Q: What does TPSSh give for Al3In2As3P2 [Imm2, No. 44]?
A: The calculated energy band gap is 1.83 eV.

Task: estimate the SCAN result for Ni3PdTi2HfP4 [Pm, No. 6] (biaxially strained by +2% in the (001) plane, cell otherwise fixed).
Answer: calculated energy band gap 0.00 eV

Q: What does DFT-PBEsol give for Sr6In2O [Fm-3m] (+1% uniaxial strain along [111])?
A: The calculated energy band gap is 0.00 eV.

Task: estimate the HSE06+D3(BJ) result for C4H8N12S6 [P21/c, No. 14].
Answer: calculated energy band gap 1.13 eV

Task: estimate the DFT-HSE06 result for Ni3Pd3Fe2 [Pmmm, No. 47] (-3% isotropic strain within the (001) plane).
Answer: calculated energy band gap 0.00 eV

Task: estimate the rVV10 result for C6H9AlF3NO [P21/c].
Answer: calculated energy band gap 3.64 eV

Task: estimate the DFT-r2SCAN result for Mn4Pt3 [R3, No. 146] (P = 5 GPa) (remark: not the ground state).
Answer: calculated energy band gap 0.00 eV

Task: estimate the DFT-HSE06 result for Mo10B4AsP [I422, No. 97] (-1% strain applied along the [100] axis).
Answer: calculated energy band gap 0.00 eV

Q: What does rev-vdW-DF2 give for Y4SeS2 [R-3m, No. 166]?
A: The calculated energy band gap is 0.00 eV.

Q: What does r2SCAN+rVV10 give for NiRh6V5 [Immm, No. 71] (-1% strain applied along the [100] axis)?
A: The calculated energy band gap is 0.00 eV.

Q: What does DFT-r2SCAN give for BaSb [C2/m]?
A: The calculated energy band gap is 0.00 eV.

Q: What does B1WC give for ordered SnS0.5Se1.5 [Pmn21, No. 31]?
A: The calculated energy band gap is 1.36 eV.